First-principles data

1. SrCaMgPSb in Cmc2_1: DFT (PBEsol) mean atomic volume 28 Å³ per atom
2. Mg3Cd3SeTe5 in P3m1: PET-MAD-S 1.6 (machine-learned potential) bulk modulus 38 GPa
3. Rb2Li2Cd2SeS3 in C2: r2SCAN meta-GGA electron band mass 0.26 m_0
4. BaPdP in P6_3/mmc: vdW-DF3-opt2 mean atomic volume 24 Å³ per atom